When a PKA on the O sublattice of InGaZnO4 (layered, Ga/Zn-ordered structure, axes b < a < c, bonded to 1 Ga and 3 In, 182-atom cell at 0 K, kicked along [-0.05 1 0.05], 39° from pointing at a bonded neighbour, on a line that passes 0.5 Å from the O atom 3.3 Å ahead, one trajectory after a recoil of 15.7 eV) is calculated with r2SCAN molecular dynamics (remark: may be off, as a trajectory didn't conserve energy well), the recoil atom displacement after 2.45 fs is 0.34 Å, the recoil atom displacement after 4.09 fs is 0.55 Å, the recoil atom displacement after 5.75 fs is 0.76 Å, the recoil atom displacement after 8.38 fs is 1.05 Å, the recoil atom displacement after 12.39 fs is 1.42 Å and the recoil atom displacement after 19.08 fs is 1.95 Å.